We ran r2SCAN on Ba₂CeThN₄ (space group P2/m) and found that its energy separation between the two highest valence bands is 0.00 eV.
When anti-Ruddlesden–Popper Ba₄As₂O is calculated with r2SCAN+rVV10, the average Bader charge of Ba is 1.33 e, the average Bader charge of As is -1.92 e and the average Bader charge of O is -1.48 e.
When MnPt₂Cu (space group P4/mmm) is calculated with r2SCAN, the imaginary part of the interband dielectric function at 0.5 eV is 54, the imaginary part of the interband dielectric function at 0.75 eV is 40, the imaginary part of the interband dielectric function at 1 eV is 37, the imaginary part of the interband dielectric function at 1.25 eV is 30, the imaginary part of the interband dielectric function at 1.5 eV is 25 and the imaginary part of the interband dielectric function at 2 eV is 22.
We ran r2SCAN on Ti₃NbMn₄ (space group Pmmm) and found that its minimum titanium–manganese bond distance d_min is 2.59 angstrom and its minimum niobium–manganese bond distance d_min is 2.61 angstrom.
We ran r2SCAN on Hf₄GaAsN₂ (space group P6̄m2) and found that its magnitude of the As quadrupole coupling constant is 17.5 MHz, its highest-frequency As NQR line is 8.76 MHz, its zz component of the N electric-field-gradient tensor in its principal axis system is -0.33 ×10²¹ V/m², its η of the EFG at N is 0.00, its magnitude of the N quadrupole coupling constant is 0.161 MHz and its highest-frequency N NQR line is 0.121 MHz.
We ran r2SCAN on V₁₂Rh₃Ga (space group Pmmm) and found that its wavelength of the reflectance dip is 400 nm and its dip reflectance is 56 %.
We ran r2SCAN on A-site-ordered perovskite LaCu₃Ru₄O₁₂ and found that its zz component of the La electric-field-gradient tensor in its principal axis system is 0.00 ×10²¹ V/m², its zz component of the Cu electric-field-gradient tensor in its principal axis system is -6.44 ×10²¹ V/m², its η of the EFG at Cu is 0.35, its magnitude of the Cu quadrupole coupling constant is 34.3 MHz, its highest-frequency Cu NQR line is 17.5 MHz and its zz component of the Ru electric-field-gradient tensor in its principal axis system is 1.18 ×10²¹ V/m².
We ran r2SCAN on Sc₂ZrRu₅Si₂ (space group P4/mbm) and found that its orbital-resolved DOS at EF for Sc 3d (eV⁻¹ per Sc atom) is 0.50, its orbital-resolved DOS at EF for Zr 4d (eV⁻¹ per Zr atom) is 0.43, its orbital-resolved DOS at EF for Ru 4d (eV⁻¹ per Ru atom) is 0.69 and its orbital-resolved DOS at EF for Si 3p (eV⁻¹ per Si atom) is 0.24.
We ran HSE06 on RbCd3Cl7 (space group C2/m) and found that its calculated minimum direct band gap is 4.01 eV and its calculated energy gap including spin-orbit interaction is 3.98 eV.
We ran r2SCAN+U on MnVO₄ (space group Cmcm) and found that its heat of formation is -2.2 eV/atom.
When Mn3TiS6 (space group R3) is calculated with r2SCAN, the average Bader charge of Mn is 1.34 e, the average Bader charge of Ti is 1.85 e and the average Bader charge of S is -0.98 e.
We ran r2SCAN on YCu₂PuO₂S₂ (space group P4mm) and found that its minimum yttrium–oxygen bond distance d_min is 2.23 angstrom, its minimum plutonium–oxygen bond distance d_min is 2.31 angstrom and its minimum copper–sulfur bond distance d_min is 2.39 angstrom.